Computed values

With HISS, we obtain for Y3Co2Zn (P4/mmm) an atomic volume of 21.8 A^3/atom. With r2SCAN+rVV10, we obtain for BeMg3C8 (Immm, #71) an atomic volume of 11.8 A^3/atom. With DFT (PBEsol), we obtain for NaCa2InCl6 (R3) an atomic volume of 27.6 A^3/atom. Calculations on GaAgV2 (P4/mmm, #123) with MS-PBEl yield an atomic volume of 14.5 A^3/atom.